DFT results

- Np4O4IBr3 (I4mm): PBEsol+SOC magnetic moment 1.22 μB/atom
- tetragonal Co1 Ni4 Si3 Y2 (P-4m2): r2SCAN volume 14.7 Å³/atom
- orthorhombic Cu1 O6 Pb1 Pt2 (Cmmm), on the lattice of PbPdPt2O6: PBEsol theoretical band gap 0.00 eV
- orthorhombic La2 N3 O1 Ta1 (Immm): HSE06 theoretical band gap 1.26 eV